PBEsol with spin–orbit coupling + Landauer transport gives C at the Σ3(112)[1-10] symmetric tilt GB in fcc Ir (interstitial, 5.52 solute atoms per nm²) (remark: the same calculation in r2SCAN missed its lab check on pure metals' clean boundaries; the solute changed the boundary's structure; may not be converged) a RA_doped − RA_clean of 0.053 fΩ m², an area-specific resistance of 0.655 fΩ m², a mean probability of electron backscattering at the interface of 55.5 % and a Landauer–Büttiker conductance per unit area of 0.8471 ×10¹⁵ S/m².
r2SCAN + Landauer transport predicts that W substituting for Sc at the Σ11 (113)[1-10] symmetric tilt grain boundary in L12 Al3Sc (0.9 solute atoms per nm²) (remark: this method missed its lab check on pure metals' clean boundaries; may not be converged) has a RA_doped − RA_clean of 0.020 fΩ m², an area-specific resistance of 1.76 fΩ m², a mean probability of electron backscattering at the interface of 50.2 % and a Landauer–Büttiker conductance per unit area of 0.2849 ×10¹⁵ S/m².
PBEsol + Landauer transport predicts that RuAl (CsCl-type) Σ7(321)[-111] STGB with Ti substituted for Al (1.0 solute atoms per nm²) (remark: the same calculation in r2SCAN missed its lab check on pure metals' clean boundaries; the solute hardly binds there; the solute's site lies off the boundary plane; may not be converged) has a RA_doped − RA_clean of 0.15 fΩ m², an area-specific resistance of 1.21 fΩ m², a mean probability of electron backscattering at the interface of 62.4 % and a Landauer–Büttiker conductance per unit area of 0.5138 ×10¹⁵ S/m².
LAK + Landauer transport predicts that scandium at the Σ11 [1-10](332) symmetrical tilt grain boundary in body-centered cubic molybdenum (substituting for Mo, 1.07 solute atoms per nm²) (remark: the same calculation in r2SCAN missed its lab check on pure metals' clean boundaries; may not be converged) has a RA_doped − RA_clean of -0.006 fΩ m², an area-specific resistance of 0.951 fΩ m², a mean probability of electron backscattering at the interface of 52.4 % and a Landauer–Büttiker conductance per unit area of 0.5509 ×10¹⁵ S/m².
LAK + Landauer transport predicts that S at the (20-21)[1-210] symmetric tilt grain boundary in hcp Ru (substituting for Ru, 1.39 solute atoms per nm²) (remark: the same calculation in r2SCAN missed its lab check on pure metals' clean boundaries; may not be converged) has a RA_doped − RA_clean of 0.064 fΩ m², an area-specific resistance of 0.530 fΩ m², a mean probability of electron backscattering at the interface of 44.4 % and a Landauer–Büttiker conductance per unit area of 0.8378 ×10¹⁵ S/m².
LAK + Landauer transport gives B solute at the Σ5 (210)[001] STGB in bcc W (substituting for W, 1.11 solute atoms per nm²) (remark: the same calculation in r2SCAN missed its lab check on pure metals' clean boundaries; the solute changed the boundary's structure; the functionals differ widely on the added resistance; may not be converged) a RA_doped − RA_clean of 0.080 fΩ m², an area-specific resistance of 1.67 fΩ m², a mean probability of electron backscattering at the interface of 55.6 % and a Landauer–Büttiker conductance per unit area of 0.3320 ×10¹⁵ S/m².
r2SCAN + Landauer transport predicts that B at the Σ3(112)[1-10] symmetric tilt GB in fcc Cu (interstitial, 6.39 solute atoms per nm²) (remark: this method missed its lab check on pure metals' clean boundaries; the solute changed the boundary's structure; may not be converged) has a RA_doped − RA_clean of 0.211 fΩ m², an area-specific resistance of 0.316 fΩ m², a mean probability of electron backscattering at the interface of 26.3 % and a Landauer–Büttiker conductance per unit area of 0.8312 ×10¹⁵ S/m².
r2SCAN + Landauer transport gives Sn at the Σ5 (001) twist grain boundary in fcc Rh (substituting for Rh, 2.77 solute atoms per nm²) (remark: this method missed its lab check on pure metals' clean boundaries; may not be converged) a RA_doped − RA_clean of 0.181 fΩ m², an area-specific resistance of 0.579 fΩ m², a mean probability of electron backscattering at the interface of 57.9 % and a Landauer–Büttiker conductance per unit area of 1.001 ×10¹⁵ S/m².
PBEsol + Landauer transport gives Al on Si sites of the (131) twin boundary in the C54 polymorph of TiSi<sub>2</sub> (1.37 solute atoms per nm², with a the shortest axis and c the longest) (remark: the same calculation in r2SCAN missed its lab check on pure metals' clean boundaries; may not be converged) a RA_doped − RA_clean of -0.22 fΩ m², an area-specific resistance of 1.70 fΩ m², a mean probability of electron backscattering at the interface of 51.5 % and a Landauer–Büttiker conductance per unit area of 0.3025 ×10¹⁵ S/m².
LAK + Landauer transport predicts that oxygen at the Σ5 [001](210) symmetrical tilt grain boundary in fcc aluminum (interstitial, 2.8 solute atoms per nm²) (remark: the same calculation in r2SCAN missed its lab check on pure metals' clean boundaries; may not be converged) has a RA_doped − RA_clean of 0.157 fΩ m², an area-specific resistance of 0.607 fΩ m², a mean probability of electron backscattering at the interface of 45.7 % and a Landauer–Büttiker conductance per unit area of 0.7522 ×10¹⁵ S/m².
LAK + Landauer transport predicts that Ag substituting for Al at the Σ5 (310)[001] symmetric tilt grain boundary in θ-CuAl2 (2.2 solute atoms per nm²) (remark: the same calculation in r2SCAN missed its lab check on pure metals' clean boundaries; may include another fault beside the boundary; may not be converged) has a RA_doped − RA_clean of 0.124 fΩ m², an area-specific resistance of 0.648 fΩ m², a mean probability of electron backscattering at the interface of 37.1 % and a Landauer–Büttiker conductance per unit area of 0.5721 ×10¹⁵ S/m².
PBEsol + Landauer transport gives fluorite CoSi<sub>2</sub> Σ3 (112)[1-10] symmetric tilt grain boundary with W replacing Co (2.89 solute atoms per nm²) (remark: the same calculation in r2SCAN missed its lab check on pure metals' clean boundaries; the solute changed the boundary's structure; may not be converged) a RA_doped − RA_clean of 1.1 fΩ m², an area-specific resistance of 2.71 fΩ m², a mean probability of electron backscattering at the interface of 68.9 % and a Landauer–Büttiker conductance per unit area of 0.2544 ×10¹⁵ S/m².
r2SCAN + Landauer transport predicts that Mo substituting for Ni at the Σ3 (111)[1-10] symmetric tilt grain boundary in CsCl-type NiAl (7.04 solute atoms per nm²) (remark: this method missed its lab check on pure metals' clean boundaries; may not be converged) has a RA_doped − RA_clean of -0.061 fΩ m², an area-specific resistance of 0.638 fΩ m², a mean probability of electron backscattering at the interface of 40.8 % and a Landauer–Büttiker conductance per unit area of 0.6391 ×10¹⁵ S/m².